First-principles data

PBEsol run on Rb2PbSnIBr5 (Pmmm) finished: CBM effective mass = 0.13 mₑ